WC run on hexagonal NiCu9 intermetallic (space group P-6m2), silver at the copper position (AgCu) (site 1 of 5), Ag doping level: 11.1% finished: electronic density of states near the Fermi level (within about 0.4 eV) = 0.471 states/eV per atom, net spin magnetic moment per cell = 0.092 Bohr magnetons, largest atomic spin magnetic moment = 0.107 Bohr magnetons
PBEsol run on orthorhombic lithium carbide (LiC) (space group Immm), (0 1 0) surface, 9.6 Å thick finished: IP = 6.2 eV
PBEsol run on Nb2Mo3 (space group I4/mmm) finished: volume per atom = 16 Å^3/atom
PBE0@PBE run on hafnon (HfSiO4), (1 1 0) surface, 7.0 Å thick finished: computed E_g^dir = 6.738 eV
LDA run on Co (space group Fm-3m), (111) surface, 6.1 Å film finished: computed band gap = 0.0 eV [measured: bulk Co (A1, Fm-3m): band gap = 0 eV (metallic, no gap)]
PBE+D3(BJ) run on orthorhombic Ca2Cd2SbAsI2 (space group Fmm2) finished: volume per atom = 40 Å^3/atom
PBE run on vacancy-ordered double perovskite Rb2TeCl6, neutral chlorine vacancy defect (VCl), 36 atoms per supercell finished: net spin magnetic moment per cell = 1 Bohr magnetons, largest atomic spin magnetic moment = 0.297 Bohr magnetons
PBEsol run on LiSi2N3 (space group Cmc21), neutral H interstitial, 36-atom cell, from the pure elements finished: defect formation energy = 2.9 eV